antiperovskite Lu3AlC (Pm-3m) (on the lattice of Lu3TlC) was studied in DFT-LDA, where its near-Fermi-level density of states (DOS, window half-width ≈ 0.2 eV) equals 0.244 states/eV per atom. Within LDA (VWN), monoclinic Ru6AgPt (#10) is found to have a near-Fermi-level density of states (DOS, window half-width ≈ 0.2 eV) of 0.919 states/eV per atom. tetragonal PtNbTa (#129) was studied in HSE06 hybrid DFT, where its near-Fermi-level density of states (DOS, window half-width ≈ 0.2 eV) equals 0.579 states/eV per atom. Within PBEsol+SOC, trigonal ReMoTiTe6 (#156) (remark: doubtful) is found to have a near-Fermi-level density of states (DOS, window half-width ≈ 0.2 eV) of 0.456 states/eV per atom. Within DFT-LDA, orthorhombic VTi3N4 (#65) (-0.75% biaxial strain in the (001) plane) is found to have a near-Fermi-level density of states (DOS, window half-width ≈ 0.2 eV) of 0.481 states/eV per atom. Ru4Cu3Ag2 (Imm2) (at 2 GPa) was studied in DFT (PBEsol), where its near-Fermi-level density of states (DOS, window half-width ≈ 0.2 eV) equals 0.923 states/eV per atom. Within WC, trigonal TiLiSe2 (#164) (at 4 GPa) is found to have a near-Fermi-level density of states (DOS, window half-width ≈ 0.2 eV) of 0.529 states/eV per atom and an average band velocity magnitude at EF of 3.719 10⁵ m/s. rhombohedral SnWS2Se2 (#160) (at 3 GPa) was studied in MS1, where its near-Fermi-level density of states (DOS, window half-width ≈ 0.2 eV) equals 0.132 states/eV per atom. B1 cadmium oxide was studied in SCAN, where its near-Fermi-level density of states (DOS, window half-width ≈ 0.2 eV) equals 0.077 states/eV per atom. Within r2SCAN meta-GGA, monoclinic Sn2Cu3NiCo2 (#6) (+0.5% uniaxial strain along [001]) is found to have a near-Fermi-level density of states (DOS, window half-width ≈ 0.2 eV) of 0.545 states/eV per atom, a spin polarisation in the vicinity of the Fermi level of -29.98 % and a largest atomic spin magnetic moment of 1.603 Bohr magnetons. Within HISS+SOC, 2H-tantalum diselenide (#194) (-3% uniaxial strain along [11-20], other dimensions held) is found to have a near-Fermi-level density of states (DOS, window half-width ≈ 0.2 eV) of 0.441 states/eV per atom. Within WC, Ni2CuSn (P4/mmm) is found to have a near-Fermi-level density of states (DOS, window half-width ≈ 0.2 eV) of 0.566 states/eV per atom and an average band velocity magnitude at EF of 4.524 10⁵ m/s.